triclinic InAsS₃Se (P1, No. 1) was studied in PET-OMat-S (machine-learned potential), where its bulk modulus equals 12 GPa.